Calculated properties

[r2SCAN+rVV10] ordered In0.4Ga0.4Al0.2N (R3m): mean electron mass = 0.12 electron masses
[revM11] MgZrN2 (I4_1/amd), -1% biaxial strain in the (001) plane: calculated smallest direct gap = 6.711 eV